We ran LAK on r2SCAN geometries on a metal with a share of the trapped electrons at interstitial H (charge -1; with two electrons trapped on metals) in a-InGaZnO (In:Ga:Zn = 1:3:6) (remark: such values missed their lab check; a learned potential made the glass; some sites include a lasting rearrangement of the glass; most sites are probably less stable than at charge +1) and found that its size of the quadrupole coupling C_Q of ⁷¹Ga (mean over 5 sites where that is Ga) is 22.3 MHz, its size of the quadrupole coupling C_Q of ⁷¹Ga (lowest of 5 sites where that is Ga) is 17.8 MHz, its size of the quadrupole coupling C_Q of ⁷¹Ga (highest of 5 sites where that is Ga) is 26.0 MHz and its scatter (1σ) of the size of the quadrupole coupling C_Q of ⁷¹Ga (over 5 sites where that is Ga) is 3.3 MHz. We ran HSE06 on r2SCAN geometries on a metal with a share of the trapped electrons at an O vacancy (charge 0) in amorphous indium gallium oxide with an atomic In:Ga ratio of 1:5 (remark: such values missed their lab check; a learned potential made the glass; some sites include a lasting rearrangement of the glass) and found that its size of the quadrupole coupling C_Q of ⁷¹Ga (mean over 12 sites where that is Ga) is 23.3 MHz, its size of the quadrupole coupling C_Q of ⁷¹Ga (lowest of 12 sites where that is Ga) is 9.7 MHz, its size of the quadrupole coupling C_Q of ⁷¹Ga (highest of 12 sites where that is Ga) is 35.5 MHz, its scatter (1σ) of the size of the quadrupole coupling C_Q of ⁷¹Ga (over 12 sites where that is Ga) is 8.2 MHz, its size of the quadrupole coupling C_Q of ⁷¹Ga (mean over the 8 sites where it's bonded to 3 O) is 24.2 MHz and its size of the quadrupole coupling C_Q of ⁷¹Ga (mean over the 4 sites where it's bonded to 4 O) is 21.7 MHz. We ran HSE06 on r2SCAN geometries on the nearest metal to an H on metal at interstitial H (charge -1) in a-InGaZnO₄ (low density, 4.75 g/cc) (remark: such values missed their lab check; a learned potential made the glass; some sites aren't minima in HSE06; some sites include a lasting rearrangement of the glass; most sites probably have a lower form) and found that its size of the quadrupole coupling C_Q of ⁷¹Ga (mean over 15 sites where that is Ga) is 26.4 MHz, its size of the quadrupole coupling C_Q of ⁷¹Ga (lowest of 15 sites where that is Ga) is 14.2 MHz, its size of the quadrupole coupling C_Q of ⁷¹Ga (highest of 15 sites where that is Ga) is 38.2 MHz, its scatter (1σ) of the size of the quadrupole coupling C_Q of ⁷¹Ga (over 15 sites where that is Ga) is 8.3 MHz, its size of the quadrupole coupling C_Q of ⁷¹Ga (mean over the 11 sites where it's bonded to 3 O and 1 H) is 27.0 MHz and its size of the quadrupole coupling C_Q of ⁷¹Ga (mean over the 4 sites where it's bonded to 4 O and 1 H) is 24.8 MHz. We ran HSE06 on r2SCAN geometries on a metal with a share of the trapped electrons at an O vacancy (charge 0) in a-InGaZnO (In:Ga:Zn = 1:3:2) (remark: such values missed their lab check; a learned potential made the glass) and found that its size of the quadrupole coupling C_Q of ⁷¹Ga (highest of 23 sites where that is Ga) is 29.9 MHz and its scatter (1σ) of the size of the quadrupole coupling C_Q of ⁷¹Ga (over 23 sites where that is Ga) is 6.7 MHz.